DFT (PBE) predicts that Ti2VIr3Ga3 [P63/mcm] has a ρ of 11.71 g/cc, an E$_{compound}$ − E$_{competing}$ phases of 34 meV atom⁻¹, a cohesive energy per atom of 5.67 eV atom⁻¹ and a DOS at the Fermi level of 0.56 per eV per atom. r2SCAN+D4 gives LiOH·H$_2$O [Cm] a ρ of 1.55 g/cc and an E$_{compound}$ − E$_{competing}$ phases of 74 meV atom⁻¹. As measured, LiOH(H2O) (monoclinic, C2/m) has a density of 1510 kg/m³ (298 K).